First-principles data

[r²SCAN] trigonal Hf₆CO₂ (P3̄1m) (remark: doubtful): elastic constant C33 = 315.9 GPa
[r²SCAN] rhombohedral Al₃ScO₆ (R3̄): elastic constant C33 = 318.7 GPa, elastic constant C44 = 118.4 GPa, Poisson's ratio (Hill average) = 0.326, longitudinal speed of sound in a polycrystal = 9.358 km/s, transverse speed of sound in a polycrystal = 4.754 km/s, elastic Debye temperature = 744.6 K
[HSE06+D3(BJ)] tetragonal BaRuAs (P4/nmm): elastic constant C33 = 26.75 GPa, elastic constant C44 = 7.32 GPa, Poisson's ratio (Hill average) = 0.236, longitudinal speed of sound in a polycrystal = 3.200 km/s, transverse speed of sound in a polycrystal = 1.880 km/s, elastic Debye temperature = 208.2 K
[GGA-PBEsol] tetragonal La₂CoIn₈ (P4/mmm): elastic constant C33 = 117.5 GPa, elastic constant C44 = 36.66 GPa, Poisson's ratio (Hill average) = 0.260, longitudinal speed of sound in a polycrystal = 3.857 km/s, transverse speed of sound in a polycrystal = 2.198 km/s, elastic Debye temperature = 252.4 K
[GGA-PBEsol] tetragonal Ir₈Li₃ZnGe₄ (I4/mmm), on the lattice of Co8Li3ZnGe4: elastic constant C33 = 757.7 GPa, elastic constant C44 = 162.8 GPa, Poisson's ratio (Hill average) = 0.323, longitudinal speed of sound in a polycrystal = 6.202 km/s, transverse speed of sound in a polycrystal = 3.174 km/s, elastic Debye temperature = 474.8 K
[GGA-PBEsol] rhombohedral YNi₄GaAl₂ (R3̄m): elastic constant C33 = 160.1 GPa, elastic constant C44 = 60.16 GPa, Poisson's ratio (Hill average) = 0.299, longitudinal speed of sound in a polycrystal = 5.606 km/s, transverse speed of sound in a polycrystal = 3.001 km/s, elastic Debye temperature = 412.9 K
[r²SCAN] tetragonal VMoPt₈ (P4/m): elastic constant C33 = 387.9 GPa, elastic constant C44 = 137.7 GPa, Poisson's ratio (Hill average) = 0.330, longitudinal speed of sound in a polycrystal = 4.706 km/s, transverse speed of sound in a polycrystal = 2.371 km/s, elastic Debye temperature = 321.1 K
[r²SCAN] trigonal HfTa₂SiC₄ (P3m1): elastic constant C33 = 268.5 GPa, elastic constant C44 = 57.13 GPa, Poisson's ratio (Hill average) = 0.332, longitudinal speed of sound in a polycrystal = 5.513 km/s, transverse speed of sound in a polycrystal = 2.767 km/s, elastic Debye temperature = 387.9 K
[r²SCAN] hexagonal Hf₃Ti₃CoSeS (P6̄): elastic constant C33 = 249.9 GPa, elastic constant C44 = 104.0 GPa, Poisson's ratio (Hill average) = 0.263, longitudinal speed of sound in a polycrystal = 5.260 km/s, transverse speed of sound in a polycrystal = 2.984 km/s, elastic Debye temperature = 389.4 K
[rev-vdW-DF2] Y2S2Se (R-3m), on the lattice of Bi2S2Se: elastic constant C33 = 22.31 GPa, elastic constant C44 = 4.30 GPa, Poisson's ratio (Hill average) = 0.266
[GGA-PBEsol] rhombohedral Mg₃Pt₂In₂ (R3̄m): elastic constant C33 = 147.4 GPa, elastic constant C44 = 26.08 GPa, Poisson's ratio (Hill average) = 0.370, longitudinal speed of sound in a polycrystal = 3.896 km/s, transverse speed of sound in a polycrystal = 1.770 km/s, elastic Debye temperature = 222.9 K
[GGA-PBEsol] hexagonal MnWC₂ (P6₃/mmc): elastic constant C33 = 871.1 GPa, elastic constant C44 = 299.8 GPa, Poisson's ratio (Hill average) = 0.205, longitudinal speed of sound in a polycrystal = 7.950 km/s, transverse speed of sound in a polycrystal = 4.845 km/s, elastic Debye temperature = 761.6 K
[LDA] tetragonal LaOs₂Hg₂C (P4/mmm): elastic constant C33 = 227.2 GPa, elastic constant C44 = 75.16 GPa, Poisson's ratio (Hill average) = 0.297, longitudinal speed of sound in a polycrystal = 4.542 km/s, transverse speed of sound in a polycrystal = 2.442 km/s, elastic Debye temperature = 312.4 K
[HSE] tetragonal TaW₇ (I4/mmm): elastic constant C33 = 560.6 GPa, elastic constant C44 = 141.0 GPa, Poisson's ratio (Hill average) = 0.287, longitudinal speed of sound in a polycrystal = 5.255 km/s, transverse speed of sound in a polycrystal = 2.874 km/s, elastic Debye temperature = 378.4 K
[GGA-PBEsol] rhombohedral ScRh₄Al₃ (R3̄m): elastic constant C33 = 329.4 GPa, elastic constant C44 = 95.25 GPa, Poisson's ratio (Hill average) = 0.286, longitudinal speed of sound in a polycrystal = 6.350 km/s, transverse speed of sound in a polycrystal = 3.479 km/s, elastic Debye temperature = 480.9 K
[r²SCAN] hexagonal Zr₂Sn (P6₃/mmc): elastic constant C33 = 230.0 GPa, elastic constant C44 = 50.39 GPa, Poisson's ratio (Hill average) = 0.274, longitudinal speed of sound in a polycrystal = 5.054 km/s, transverse speed of sound in a polycrystal = 2.818 km/s, elastic Debye temperature = 332.9 K
[GGA-PBEsol] hexagonal Mg₂In₂O₅ (P6₃/mmc): elastic constant C33 = 203.3 GPa, elastic constant C44 = 44.66 GPa, Poisson's ratio (Hill average) = 0.354, longitudinal speed of sound in a polycrystal = 6.197 km/s, transverse speed of sound in a polycrystal = 2.944 km/s, elastic Debye temperature = 419.7 K
[r²SCAN] Pt2ZnIn2 (P-3m1), at 8 GPa: elastic constant C33 = 301.9 GPa, elastic constant C44 = 67.75 GPa, Poisson's ratio (Hill average) = 0.359, longitudinal speed of sound in a polycrystal = 4.370 km/s, transverse speed of sound in a polycrystal = 2.050 km/s, elastic Debye temperature = 264.1 K
[GGA-PBEsol] rhombohedral NaScPb₂O₆ (R3): elastic constant C33 = 154.5 GPa, elastic constant C44 = 50.71 GPa, Poisson's ratio (Hill average) = 0.304, longitudinal speed of sound in a polycrystal = 4.961 km/s, transverse speed of sound in a polycrystal = 2.630 km/s, elastic Debye temperature = 369.0 K
[GGA-PBEsol] rhombohedral TaNb₂W₄Cr (R3̄m): elastic constant C33 = 397.1 GPa, elastic constant C44 = 117.6 GPa, Poisson's ratio (Hill average) = 0.324, longitudinal speed of sound in a polycrystal = 5.138 km/s, transverse speed of sound in a polycrystal = 2.624 km/s, elastic Debye temperature = 348.9 K
[GGA-PBEsol] tetragonal MnRh₂Al₄ (P4/mmm), on the lattice of MnRh2Cd4: elastic constant C33 = 67.77 GPa, elastic constant C44 = 49.90 GPa, largest spin moment on one atom = 3.269 μB, Poisson's ratio (Hill average) = 0.198, longitudinal speed of sound in a polycrystal = 4.266 km/s, transverse speed of sound in a polycrystal = 2.617 km/s
[GGA-PBEsol] tetragonal RbAlHf₂O₆ (P4/mmm): elastic constant C33 = 392.2 GPa, elastic constant C44 = 49.81 GPa, Poisson's ratio (Hill average) = 0.270, longitudinal speed of sound in a polycrystal = 6.424 km/s, transverse speed of sound in a polycrystal = 3.604 km/s, elastic Debye temperature = 493.7 K
[rVV10] rhombohedral Ag₂IrBr₆ (R3̄): elastic constant C33 = 30.08 GPa, elastic constant C44 = 8.49 GPa, Poisson's ratio (Hill average) = 0.337
[GGA-PBEsol] rhombohedral Sc₈HfP₆ (R3̄), at 1.5 GPa: elastic constant C33 = 81.94 GPa, elastic constant C44 = 69.19 GPa, Poisson's ratio (Hill average) = 0.258, longitudinal speed of sound in a polycrystal = 5.824 km/s, transverse speed of sound in a polycrystal = 3.328 km/s, elastic Debye temperature = 410.1 K